{"formula": "reaction Ru(C6H6)(chd)* → Ru(C6H6)* + chd* on Ru(10-15) precovered with 1.2 chd per nm²", "case": "1.69 nm² cell, chd: 1,3-cyclohexadiene", "xc": "r2SCAN+rVV10//rev-vdW-DF2", "remark": "the same calculation in rev-vdW-DF2 missed its lab check on clean surfaces' barriers; DFT didn't follow the whole path", "ETS − E(gas-phase reactant) [eV]": -3.61}
{"formula": "reaction Ir(EtCp)(CO)2* → Ir(EtCp)(CO)* + CO* on Ir(111) precovered with 5.6 NH per nm²", "case": "1.61 nm² cell", "xc": "RPBE//rev-vdW-DF2", "remark": "the layer has a lower arrangement that the search missed; the barrier may be too high, as the path starts above the reactants' lowest state; the layer rearranges into a higher form than its reference, and a lower one may exist; the search may have missed a lower arrangement of the layer", "ETS − E(gas-phase reactant) [eV]": 0.93}